Computed values

Crystal	Space group	Functional	Volume per atom [Å³ per atom]
monoclinic Al<sub>4</sub>TeS<sub>3</sub>	Cm	r2SCAN+D3(BJ)	24.5